DFT results

[r²SCAN+rVV10] Tl2Cu2PdO4 in #139: net moment = 0.00 μB/atom
[r²SCAN+U] Sr4Mn3SnO12 in #229: density = 5.91 g/cm³, energy above competing phases = 56 meV/atom
[DFT-HSE06] LiLu2NbO6 in #146: calculated band gap = 5.38 eV
[DFT-r2SCAN] LiTlMoO4 in P63: net moment = 0.00 μB/atom
[DFT-r2SCAN] LiCaBN2 in #129: density = 2.28 g/cm³, energy above competing phases = 48 meV/atom, cohesive energy = 5.07 eV/atom
[DFT-PBE] Fe4Ir2GaAs in #115: calculated band gap = 0.00 eV
[DFT-r2SCAN] LiAl3P2S2 in #26: volume = 20.2 Å³/atom
[DFT-r2SCAN] CaPdGe in #198: volume = 22.5 Å³/atom
[DFT-PBE] Co7Ir in #225: density = 10.92 g/cm³, energy above competing phases = 33 meV/atom, cohesive energy = 5.28 eV/atom, states at Fermi level = 1.37 per eV per atom
[r²SCAN+rVV10] RbTl4Cl5 in #12: density = 5.29 g/cm³, energy above competing phases = 70 meV/atom, cohesive energy = 3.04 eV/atom
[PBE+D3] SbF3 in #40: net moment = 0.00 μB/atom
[DFT-HSE06] BaLaSbO in #129: calculated band gap = 0.00 eV
[DFT-r2SCAN] K3FeTe2O9 in P63/mmc: volume = 13.2 Å³/atom
[DFT-r2SCAN] NaLi2Zn3P3 in #160: volume = 17.4 Å³/atom
[r²SCAN+rVV10] TlPbF3 in #161: shear modulus = 5 GPa, Young's modulus = 13 GPa
[r²SCAN+U] GaMoO(PO4)2 in #103: density = 3.66 g/cm³, energy above competing phases = 2 meV/atom
[DFT-r2SCAN] ScFe12 in #139: density = 7.15 g/cm³, energy above competing phases = 60 meV/atom, cohesive energy = 4.60 eV/atom, states at Fermi level = 0.48 per eV per atom
[r²SCAN+rVV10] BaHgSe2 in Pa-3: bulk modulus = 24 GPa
[DFT-PBE] V3Fe3B2C in P-62m: calculated band gap = 0.00 eV
[DFT-r2SCAN] CsTcH8 in #12: net moment = 0.00 μB/atom
[DFT-r2SCAN] GdNiIrSi2 in #119: largest atomic moment = 7.09 μB, magnetisation = 1.15 T, size of the spin polarisation at Fermi level = 17 %, lead of parallel spins over the best other order = 1 meV per magnetic atom
[r²SCAN+U] Ba4YMn3O12 in #166: energy of formation = -2.71 eV/atom
[DFT-r2SCAN] Ra3Dy4O9 in #190, spin polarization neglected (remark: 4f levels left out): calculated least direct gap = 3.63 eV
[DFT-PBE] Ta2Be in #140: volume = 14.9 Å³/atom